Relaxed structures from a DFT study of these cases:
- C on O's site with added H near the interface of amorphous HfO2 on amorphous InGaZnO4
- C on O's site near the interface of amorphous HfO2 on amorphous InGaZnO4

They can include metastable forms and reference structures, such as a clean host or a free molecule. Learned potentials proposed many of the starting structures, and made any amorphous part.

A periodic cell (CGa20Hf40In20O159Zn20, charge +5, net moment 1 μB), relaxed in r2SCAN:
260
Lattice="11 0 0 0 11 0 0 0 26.3517" pbc="T T T"
O 7.874 1.016 0.003
Zn 6.839 4.627 0
O 8.773 6.838 0.059
O 5.995 8.362 0.169
O 5.281 0.006 0.411
O 4.352 5.666 0.498
O 3.364 8.101 0.804
In 9.492 2.317 0.899
Ga 1.307 4.139 0.913
Zn 5.298 1.94 1.018
C 9.368 6.916 1.216
O 10.55 7.596 1.245
Zn 6.68 7.1 1.476
O 7.7 9.743 1.593
O 0.871 10.079 1.645
In 4.878 9.449 1.82
In 9.792 9.806 1.752
In 1.943 0.921 1.857
O 6.976 5.177 1.858
Zn 7.346 0.546 2.135
O 0.933 2.764 2.129
O 1.599 5.475 2.05
O 3.755 1.995 2.249
O 8.545 7.271 2.288
O 6.717 2.336 2.361
In 3.54 6.429 2.362
O 9.383 0.863 2.56
O 9.268 3.654 2.727
Ga 0.521 6.841 2.667
O 5.311 7.61 2.818
O 3.252 10.341 2.788
Ga 8.562 5.366 2.885
Zn 5.944 3.935 3.072
O 1.899 7.819 3.167
O 5.902 10.706 3.384
Zn 3.063 3.148 3.585
O 4.312 4.714 3.593
Ga 1.681 9.596 3.587
Zn 4.305 0.703 3.747
In 0.143 3.875 3.823
O 10.337 5.958 3.769
O 10.282 9.284 3.824
O 1.249 0.513 4.004
Zn 8.197 2.412 3.963
O 7.768 5.951 4.535
In 10.23 0.367 4.602
In 9.176 7.707 4.701
O 1.903 3.98 4.843
In 5.745 7.279 4.824
O 3.627 6.871 4.919
Ga 6.875 10.367 4.882
O 6.727 3.311 4.984
O 7.321 8.632 5.043
O 8.187 0.693 5.194
O 10.21 2.609 5.183
O 3.714 1.756 5.255
O 2.152 9.473 5.43
In 3.579 4.945 5.694
Ga 7.241 4.801 5.934
In 2.027 0.595 6.107
Zn 5.377 2.151 6.093
Ga 3.016 8.049 6.173
O 5.941 0.119 6.286
O 5.666 5.699 6.288
O 10.997 10.724 6.476
O 9.936 7.56 6.6
O 4.806 8.466 6.695
Ga 10.677 3.065 6.94
Zn 0.431 8.801 6.908
Ga 7.762 1.013 7.101
O 8.333 4.901 7.397
O 1.85 7.423 7.415
O 0.074 4.777 7.461
Ga 4.908 10.142 7.488
O 1.031 1.917 7.598
O 9.218 2.182 7.749
O 6.487 2.296 7.652
O 3.288 4.524 7.662
Ga 9.759 6.098 7.664
O 3.173 10.725 7.704
Zn 5.601 6.989 7.795
O 8.492 10.583 7.994
Zn 1.719 5.619 8.213
In 10.415 0.407 8.447
O 7.268 7.274 8.698
O 0.625 9.559 8.848
In 7.836 3.474 8.948
O 5.812 10.439 9.022
Zn 2.041 2.283 9.184
O 4.561 6.439 9.302
In 7.614 9.211 9.263
Ga 2.413 10.015 9.284
Ga 4.226 4.538 9.351
O 10.321 6.684 9.372
Zn 5.524 1.406 9.46
O 3.964 2.673 9.55
O 3.704 8.91 9.958
O 6.138 4.476 10.062
Ga 10.932 8.365 10.112
O 2.426 5.43 10.16
O 2.179 0.483 10.3
O 7.217 1.948 10.255
O 10.122 0.95 10.406
O 9.032 3.991 10.615
In 6.391 6.607 10.579
Ga 3.201 7.172 10.577
O 9.307 9.073 10.614
Ga 9.666 5.708 10.814
O 1.385 2.77 10.97
O 1.446 7.954 11.089
O 6.53 8.797 11.092
Ga 4.955 9.856 11.092
O 5.103 0.675 11.312
In 8.346 0.661 11.372
Zn 0.666 0.629 11.571
In 3.429 1.839 11.585
O 8.228 6.464 11.648
Zn 6.817 3.366 11.705
Ga 1.743 4.419 11.68
O 4.602 6.76 11.912
O 0.014 5.207 11.951
O 3.565 3.927 12.115
In 9.879 3.256 12.478
In 8.619 8.474 12.571
O 0.308 9.976 12.59
O 4.221 9.396 12.736
O 7.955 2.193 12.893
Ga 4.525 5.22 12.887
Ga 1.088 8.352 12.974
O 8.171 10.54 13.069
O 10.798 1.581 13.22
O 6.272 4.565 13.194
O 2.7 1.032 13.355
O 2.034 6.695 13.445
O 10.425 7.497 13.38
Zn 5.53 8.214 13.392
O 1.235 3.943 13.607
Zn 7.835 5.847 13.739
O 7.239 7.65 13.848
Zn 10.269 10.739 13.963
O 9.398 4.619 14.056
Hf 0.247 5.739 14.14
Zn 3.327 10.32 14.115
Hf 1.458 2.136 14.45
Hf 7.488 1.012 14.632
O 4.285 5.48 14.721
O 1.902 8.866 14.736
O 5.712 2.285 15.038
Hf 3.037 7.11 15.228
O 4.746 8.197 15.248
Hf 5.752 4.255 15.351
O 9.015 10.924 15.46
O 0.713 0.352 15.555
O 6.114 10.872 15.667
O 8.476 2.41 15.765
O 2.908 2.612 15.848
O 7.367 5.305 15.843
O 1.679 5.654 15.841
O 0.149 2.841 15.956
O 10.234 6.044 15.959
O 3.425 10.703 16.052
Hf 9.239 4.299 16.257
Hf 4.55 1.286 16.453
Hf 10.062 1.207 16.617
Hf 5.857 9.087 16.641
O 7.614 8.289 16.745
Hf 1.403 9.758 16.65
O 2.496 7.846 17.116
O 10.895 8.316 17.102
O 5.412 4.246 17.298
Hf 0.661 6.448 17.425
Hf 1.789 3.359 17.461
O 10.909 4.34 17.713
O 5.178 7.383 17.833
O 10.492 10.643 17.885
O 5.884 1.422 17.999
Hf 6.753 6.053 18.02
Hf 9.088 8.889 17.959
O 8.345 4.618 18.089
O 3.523 2.261 18.238
O 2.3 10.236 18.348
O 9.418 2.056 18.371
O 5.17 9.869 18.51
O 1.098 1.942 18.646
O 2.152 5.144 18.563
O 8.022 10.495 18.59
Hf 3.644 8.443 18.909
O 8.146 7.273 18.998
Hf 5.294 3.158 19.056
O 10.604 6.134 19.3
Hf 9.815 3.888 19.374
Hf 2.606 0.861 19.598
O 5.893 5.229 19.626
O 1.737 7.729 19.605
Hf 6.342 0.188 19.69
Hf 9.664 0.479 19.672
O 10.031 8.897 19.983
O 6.922 2.473 20.12
Hf 1.363 5.737 20.336
O 4.611 1.221 20.356
O 4.322 7.539 20.627
O 3.001 9.88 20.57
O 0.462 0.158 20.698
O 4.169 3.749 20.678
O 0.502 3.984 20.729
Hf 9.248 7.037 20.676
O 9.629 2.276 20.878
O 8.809 4.973 20.861
Hf 0.969 9.076 20.883
O 8.157 0.06 21
O 2.321 1.941 21.367
Hf 4.649 5.568 21.381
O 5.953 9.912 21.444
Hf 7.593 3.518 21.676
O 0.172 7.072 21.713
Hf 0.432 2.234 21.851
O 2.58 5.881 21.926
O 7.807 7.879 21.857
Hf 4.189 2.26 22.238
O 6.501 5.213 22.193
Hf 4.144 9.21 22.156
Hf 7.715 9.909 22.548
O 2.105 8.661 22.565
O 6.241 2.354 22.846
O 4.046 0.134 22.859
O 4.239 4.246 23.108
O 9.763 9.216 23.11
O 8.685 3.197 23.35
O 5.01 7.587 23.265
Hf 6.897 6.78 23.395
Hf 1.603 6.91 23.383
O 0.767 0.862 23.469
O 0.441 3.407 23.578
O 8.668 0.458 23.776
O 8.712 6.071 23.915
O 3.392 2.126 24.24
O 6.276 0.044 24.389
O 7.578 8.572 24.365
Hf 10.414 10.71 24.407
Hf 7.405 1.987 24.546
Hf 9.868 4.454 24.5
O 0.065 6.215 24.521
O 2.985 6.201 24.66
Hf 9.688 7.812 24.703
O 0.584 8.817 24.845
O 3.7 9.283 24.842
Hf 4.217 0.227 24.857
Hf 1.36 2.15 25.003
O 5.93 5.793 24.98
Hf 4.143 4.294 25.079
Hf 4.458 7.343 25.488
O 5.668 2.977 25.711
O 8.393 3.575 25.78
O 10.805 1.131 25.918
O 9.364 9.59 25.906
Hf 7.251 9.979 25.937
O 2.428 0.498 26.075
O 2.526 3.545 26.079
O 10.899 3.752 26.16
In 1.938 9.339 26.307

A periodic cell (CGa20Hf40In20O159Zn20, charge +6), relaxed in r2SCAN:
260
Lattice="11 0 0 0 11 0 0 0 26.3517" pbc="T T T"
O 8.719 6.9 0.034
O 6.021 8.345 0.182
O 5.33 0.004 0.4
O 4.477 5.818 0.632
O 3.35 8.147 0.81
In 9.484 2.343 0.878
Ga 1.339 4.194 0.903
Zn 5.316 1.935 1.008
C 9.188 7.206 1.151
O 10.431 7.608 1.239
Zn 6.272 6.787 1.38
O 7.76 9.755 1.593
O 0.887 10.119 1.631
In 9.828 9.966 1.734
In 1.976 0.968 1.838
In 4.923 9.452 1.817
O 6.961 5.055 1.872
O 1.535 5.587 1.997
Zn 7.344 0.54 2.135
O 1.04 2.843 2.165
O 8.471 7.161 2.216
O 3.797 2.029 2.256
O 6.739 2.321 2.359
In 3.461 6.496 2.455
O 9.396 0.943 2.575
O 9.285 3.693 2.703
Ga 0.443 6.903 2.695
O 3.281 10.391 2.721
O 5.277 7.632 2.857
Ga 8.456 5.321 2.972
Zn 5.864 3.849 3.103
O 1.821 7.875 3.187
O 5.912 10.706 3.381
Zn 3.012 3.164 3.58
O 4.277 4.718 3.611
Ga 1.761 9.664 3.575
Zn 4.324 0.725 3.744
O 10.258 5.99 3.747
In 0.117 3.894 3.829
O 10.18 9.292 3.791
O 1.236 0.524 3.987
Zn 8.222 2.396 3.967
In 10.235 0.345 4.636
O 7.72 5.972 4.568
In 9.136 7.734 4.744
O 1.861 4.018 4.85
O 3.58 6.874 4.905
In 5.709 7.289 4.857
Ga 6.868 10.368 4.891
O 6.733 3.303 4.971
O 7.287 8.633 5.082
O 8.191 0.676 5.206
O 3.703 1.783 5.243
O 10.184 2.611 5.177
O 2.346 9.57 5.361
In 3.546 4.949 5.711
Ga 7.196 4.784 5.957
In 2.05 0.599 6.12
Zn 5.361 2.14 6.106
Ga 2.998 8.077 6.162
O 5.915 0.117 6.28
O 5.626 5.688 6.298
O 0.039 10.668 6.479
O 9.886 7.551 6.631
O 4.794 8.439 6.712
Ga 10.658 3.071 6.942
Zn 0.37 8.769 7
Ga 7.757 1 7.114
O 8.302 4.881 7.404
O 1.813 7.439 7.375
O 0.039 4.785 7.469
Ga 4.9 10.126 7.49
O 1.014 1.912 7.584
O 6.485 2.291 7.645
O 3.249 4.536 7.676
Ga 9.706 6.091 7.701
O 3.172 10.722 7.729
O 9.214 2.168 7.751
Zn 5.595 6.975 7.818
O 8.503 10.563 7.982
Zn 1.683 5.632 8.226
In 10.417 0.405 8.454
O 7.278 7.25 8.701
O 0.613 9.556 8.884
In 7.823 3.46 8.963
O 5.824 10.428 9.009
Zn 2.024 2.281 9.18
O 4.556 6.427 9.319
In 7.611 9.195 9.262
Ga 2.409 10.01 9.304
Ga 4.204 4.531 9.365
O 10.316 6.689 9.389
Zn 5.51 1.391 9.46
O 3.952 2.663 9.534
O 3.701 8.9 9.961
O 6.128 4.46 10.072
O 2.406 5.437 10.161
Ga 10.921 8.37 10.159
O 2.159 0.483 10.303
O 7.207 1.927 10.253
O 10.112 0.948 10.41
O 9.031 3.986 10.611
In 6.388 6.59 10.591
Ga 3.197 7.167 10.597
O 9.289 9.075 10.63
Ga 9.661 5.702 10.827
O 1.374 2.77 10.963
O 1.447 7.954 11.107
O 6.522 8.781 11.089
Ga 4.952 9.841 11.101
O 5.085 0.661 11.302
In 8.337 0.642 11.373
Zn 0.654 0.62 11.578
In 3.416 1.831 11.578
Zn 6.799 3.345 11.71
Ga 1.736 4.413 11.678
O 8.223 6.456 11.662
O 4.599 6.753 11.924
O 0.008 5.196 11.959
O 3.568 3.924 12.085
In 9.867 3.241 12.472
In 8.613 8.466 12.588
O 0.291 9.96 12.588
O 4.218 9.383 12.743
O 7.945 2.18 12.89
Ga 4.518 5.206 12.889
Ga 1.085 8.344 12.99
O 8.157 10.53 13.075
O 10.79 1.571 13.224
O 6.269 4.556 13.193
O 2.691 1.02 13.347
O 10.422 7.483 13.382
Zn 5.525 8.198 13.396
O 2.034 6.683 13.45
O 1.247 3.933 13.603
Zn 7.836 5.838 13.741
O 7.235 7.643 13.866
Zn 10.264 10.727 13.967
O 9.398 4.602 14.056
Hf 0.248 5.724 14.136
Zn 3.322 10.313 14.113
Hf 1.454 2.126 14.446
Hf 7.484 0.996 14.632
O 4.282 5.462 14.722
O 1.899 8.854 14.741
O 5.709 2.269 15.034
Hf 3.036 7.093 15.232
Hf 5.758 4.241 15.34
O 4.744 8.181 15.254
O 9.008 10.901 15.466
O 0.708 0.338 15.552
O 6.114 10.853 15.67
O 8.476 2.395 15.762
O 2.907 2.595 15.844
O 7.373 5.296 15.84
O 1.683 5.634 15.843
O 0.148 2.829 15.957
O 10.236 6.032 15.956
O 3.419 10.692 16.049
Hf 9.245 4.282 16.251
Hf 4.549 1.27 16.448
Hf 10.059 1.191 16.611
Hf 5.86 9.068 16.639
Hf 1.404 9.749 16.651
O 7.598 8.213 16.783
O 2.489 7.833 17.12
O 10.892 8.306 17.1
O 5.419 4.253 17.286
Hf 0.66 6.437 17.415
Hf 1.799 3.351 17.454
O 10.92 4.334 17.712
O 5.168 7.379 17.838
O 10.504 10.634 17.887
O 5.902 1.419 17.988
Hf 6.782 6.078 17.98
Hf 9.095 8.872 17.967
O 8.356 4.621 18.086
O 3.539 2.251 18.228
O 2.312 10.225 18.35
O 9.428 2.05 18.367
O 5.174 9.868 18.502
O 2.166 5.137 18.559
O 8.032 10.482 18.577
O 1.111 1.941 18.654
Hf 3.646 8.441 18.902
Hf 5.318 3.162 19.028
O 8.16 7.265 19.019
O 10.622 6.132 19.304
Hf 9.825 3.883 19.366
Hf 2.618 0.856 19.586
O 5.914 5.24 19.604
O 1.754 7.728 19.629
Hf 6.356 0.187 19.666
Hf 9.68 0.474 19.668
O 10.049 8.887 19.986
O 6.937 2.479 20.111
O 4.626 1.209 20.349
Hf 1.382 5.727 20.323
O 4.189 3.743 20.645
O 4.346 7.551 20.634
O 2.999 9.884 20.584
O 0.467 0.157 20.713
O 0.514 3.98 20.73
Hf 9.265 7.028 20.681
O 9.641 2.273 20.875
O 8.829 4.97 20.863
Hf 0.98 9.073 20.902
O 8.166 0.056 20.986
Hf 4.692 5.568 21.321
O 2.338 1.94 21.36
O 5.97 9.911 21.439
Hf 7.614 3.519 21.663
O 0.19 7.06 21.736
Hf 0.448 2.235 21.842
O 2.614 5.861 21.909
O 7.828 7.873 21.878
Hf 4.166 9.215 22.145
Hf 4.21 2.253 22.199
O 6.52 5.226 22.187
Hf 7.722 9.915 22.536
O 2.137 8.634 22.581
O 6.264 2.353 22.842
O 4.068 0.145 22.858
O 4.265 4.241 23.064
O 9.804 9.24 23.083
O 8.715 3.205 23.338
O 5.039 7.628 23.307
Hf 6.906 6.776 23.408
Hf 1.646 6.873 23.359
O 0.805 0.887 23.483
O 0.477 3.428 23.574
O 8.707 0.474 23.744
O 8.729 6.075 23.937
O 3.424 2.16 24.231
O 6.318 0.028 24.368
O 7.617 8.574 24.362
Hf 10.444 10.742 24.409
Hf 7.445 1.971 24.515
Hf 9.904 4.463 24.481
O 0.092 6.237 24.52
Hf 9.726 7.853 24.625
O 3.025 6.176 24.691
Hf 4.262 0.26 24.845
O 0.598 8.869 24.849
O 3.717 9.322 24.856
Hf 1.4 2.182 25.003
Hf 4.182 4.297 25.003
O 5.912 5.757 24.984
Hf 4.447 7.395 25.488
O 5.682 2.959 25.696
O 8.425 3.578 25.761
O 10.838 1.153 25.932
O 9.386 9.595 25.89
Hf 7.269 9.96 25.941
O 2.47 0.55 26.073
O 2.563 3.608 26.069
O 10.918 3.779 26.172
O 7.907 1.014 26.335
Zn 6.847 4.545 26.333
In 1.964 9.399 26.292

A periodic cell (CGa20Hf40In20O159Zn20, charge +4), relaxed in r2SCAN:
260
Lattice="11 0 0 0 11 0 0 0 26.3517" pbc="T T T"
O 7.867 1.013 0.027
Zn 6.894 4.745 0.042
In 1.898 9.271 0.005
O 6.03 8.355 0.169
O 5.209 0.04 0.413
O 4.354 5.63 0.476
O 3.385 8.075 0.808
Ga 1.331 4.094 0.931
Zn 5.219 1.988 1.042
In 9.526 2.317 0.967
C 9.719 6.322 0.958
O 10.821 7.032 1.001
O 7.547 9.797 1.591
O 0.726 9.984 1.626
Zn 6.967 7.474 1.71
O 7.057 5.407 1.845
In 4.84 9.487 1.822
In 1.83 0.861 1.861
In 9.636 9.584 1.885
O 0.746 2.681 2.038
Zn 7.301 0.624 2.128
O 3.637 1.982 2.22
O 1.752 5.293 2.183
O 6.651 2.417 2.335
In 3.63 6.422 2.364
O 9.317 0.789 2.591
Ga 8.793 5.53 2.635
O 8.7 7.65 2.584
O 9.232 3.653 2.745
Ga 0.624 6.69 2.686
O 5.331 7.681 2.838
O 3.146 10.308 2.765
Zn 6.118 4.124 3.053
O 1.916 7.793 3.121
O 5.837 10.764 3.401
Zn 3.14 3.191 3.568
O 4.402 4.732 3.598
Ga 1.532 9.547 3.606
Zn 4.185 0.683 3.731
In 0.155 3.819 3.822
O 10.422 5.891 3.803
O 10.457 9.318 3.932
O 1.228 0.549 4.008
Zn 8.173 2.462 3.963
O 7.766 5.965 4.496
In 10.205 0.403 4.607
In 9.154 7.717 4.672
O 1.943 3.953 4.83
In 5.803 7.279 4.824
O 3.658 6.88 4.915
Ga 6.828 10.406 4.885
O 6.728 3.327 5.008
O 7.311 8.695 5.131
O 8.157 0.725 5.206
O 10.218 2.609 5.211
O 3.711 1.75 5.265
O 2.106 9.463 5.435
In 3.612 4.952 5.684
Ga 7.28 4.843 5.898
In 2.01 0.618 6.096
Zn 5.387 2.174 6.068
Ga 3.02 8.054 6.157
O 5.928 0.15 6.316
O 5.683 5.706 6.304
O 10.984 10.766 6.489
O 9.942 7.576 6.572
O 4.789 8.488 6.713
Zn 0.434 8.827 6.858
Ga 10.675 3.08 6.958
Ga 7.746 1.034 7.103
O 8.345 4.924 7.393
O 1.855 7.435 7.41
O 0.086 4.791 7.466
Ga 4.89 10.162 7.495
O 1.027 1.937 7.617
Ga 9.774 6.118 7.638
O 6.469 2.311 7.672
O 3.3 4.535 7.655
O 3.154 10.747 7.702
O 9.209 2.203 7.761
Zn 5.592 7.007 7.786
O 8.475 10.619 8.024
Zn 1.734 5.635 8.192
In 10.409 0.426 8.45
O 7.254 7.292 8.704
O 0.617 9.569 8.839
In 7.824 3.498 8.934
O 5.785 10.446 9.043
Zn 2.04 2.296 9.191
Ga 4.227 4.553 9.339
O 4.555 6.457 9.302
In 7.603 9.225 9.26
Ga 2.399 10.028 9.274
O 10.307 6.697 9.363
Zn 5.524 1.427 9.455
O 3.958 2.692 9.565
O 3.685 8.924 9.962
O 6.131 4.494 10.062
Ga 10.924 8.372 10.094
O 2.426 5.436 10.16
O 2.18 0.491 10.307
O 7.215 1.971 10.26
O 10.12 0.963 10.415
O 9.02 4.002 10.616
In 6.383 6.622 10.575
Ga 3.192 7.182 10.57
O 9.303 9.082 10.612
Ga 9.659 5.718 10.804
O 1.377 2.78 10.98
O 1.43 7.955 11.085
O 6.525 8.81 11.099
Ga 4.95 9.877 11.075
O 5.107 0.696 11.319
In 8.337 0.673 11.366
Zn 0.666 0.634 11.571
In 3.428 1.85 11.589
O 8.223 6.472 11.646
Zn 6.824 3.381 11.7
Ga 1.738 4.433 11.678
O 0.007 5.219 11.947
O 4.596 6.77 11.913
O 3.55 3.933 12.139
In 9.884 3.263 12.469
In 8.61 8.482 12.562
O 0.308 9.984 12.593
O 4.22 9.413 12.727
O 7.957 2.201 12.896
Ga 4.525 5.229 12.885
Ga 1.08 8.354 12.966
O 8.166 10.549 13.064
O 10.793 1.585 13.224
O 6.269 4.57 13.193
O 2.695 1.04 13.357
O 2.027 6.699 13.44
O 10.416 7.507 13.385
Zn 5.526 8.227 13.379
O 1.214 3.949 13.61
Zn 7.83 5.854 13.735
O 7.232 7.657 13.845
Zn 10.261 10.744 13.958
O 9.391 4.624 14.054
Hf 0.237 5.748 14.14
Zn 3.323 10.326 14.11
Hf 1.45 2.142 14.449
Hf 7.484 1.018 14.627
O 4.283 5.486 14.722
O 1.899 8.87 14.731
O 5.706 2.287 15.033
Hf 3.033 7.116 15.221
O 4.741 8.205 15.239
Hf 5.746 4.257 15.351
O 9.01 10.928 15.456
O 0.709 0.354 15.557
O 6.111 10.874 15.663
O 8.469 2.41 15.769
O 2.901 2.616 15.85
O 7.36 5.306 15.845
O 1.672 5.662 15.834
O 0.14 2.838 15.957
O 10.227 6.045 15.962
O 3.421 10.709 16.047
Hf 9.236 4.298 16.256
Hf 4.546 1.289 16.453
Hf 10.056 1.204 16.619
Hf 5.857 9.086 16.637
Hf 1.401 9.758 16.648
O 7.62 8.303 16.739
O 2.498 7.845 17.109
O 10.896 8.314 17.102
O 5.405 4.226 17.296
Hf 0.662 6.446 17.427
Hf 1.782 3.351 17.466
O 10.904 4.336 17.712
O 5.183 7.375 17.82
O 10.485 10.637 17.882
O 5.877 1.412 18
Hf 6.748 6.04 18.026
Hf 9.087 8.882 17.966
O 8.339 4.606 18.085
O 3.516 2.255 18.241
O 2.297 10.234 18.342
O 9.412 2.047 18.376
O 5.172 9.858 18.506
O 1.091 1.933 18.644
O 2.147 5.139 18.56
O 8.021 10.487 18.604
Hf 3.646 8.433 18.907
O 8.143 7.259 18.994
Hf 5.287 3.143 19.064
O 10.596 6.125 19.296
Hf 9.81 3.881 19.376
Hf 2.602 0.85 19.604
O 5.879 5.215 19.62
O 1.732 7.72 19.588
Hf 6.34 0.181 19.7
Hf 9.662 0.469 19.676
O 10.024 8.889 19.98
O 6.917 2.454 20.125
Hf 1.354 5.731 20.337
O 4.604 1.209 20.356
O 4.317 7.518 20.612
O 3.006 9.866 20.557
O 0.465 0.147 20.688
O 4.166 3.73 20.687
O 0.499 3.974 20.721
Hf 9.245 7.022 20.683
O 9.623 2.27 20.885
O 8.799 4.956 20.854
Hf 0.965 9.062 20.878
O 8.163 0.063 21.016
O 2.315 1.927 21.374
Hf 4.645 5.548 21.388
O 5.953 9.912 21.435
Hf 7.595 3.486 21.693
O 0.178 7.081 21.692
O 7.801 7.889 21.834
Hf 0.426 2.218 21.858
O 2.58 5.86 21.919
O 6.499 5.189 22.183
Hf 4.146 9.204 22.155
Hf 4.187 2.242 22.26
O 2.11 8.657 22.551
Hf 7.719 9.902 22.555
O 4.035 0.113 22.861
O 6.237 2.338 22.851
O 4.238 4.227 23.121
O 9.765 9.235 23.099
O 5.013 7.576 23.238
O 8.672 3.17 23.376
Hf 6.899 6.769 23.374
Hf 1.644 6.902 23.387
O 0.712 0.847 23.477
O 0.424 3.397 23.565
O 8.745 6.071 23.789
O 8.622 0.401 23.86
O 3.356 2.091 24.237
O 6.226 0.044 24.413
O 0.084 6.207 24.444
O 7.585 8.544 24.354
Hf 9.854 4.46 24.5
Hf 10.4 10.705 24.476
Hf 7.375 2.007 24.607
Hf 9.711 7.802 24.638
O 3.013 6.199 24.659
O 0.577 8.818 24.833
Hf 4.162 0.194 24.878
O 3.685 9.244 24.85
Hf 1.333 2.159 25.007
O 5.963 5.8 24.967
Hf 4.155 4.292 25.105
Hf 4.505 7.335 25.515
O 5.675 2.988 25.714
O 8.397 3.577 25.809
O 10.762 1.16 25.918
Hf 7.241 9.996 25.917
O 9.341 9.474 25.968
O 2.35 0.446 26.072
O 2.552 3.499 26.098
O 10.952 3.79 26.114
O 8.991 6.506 26.278
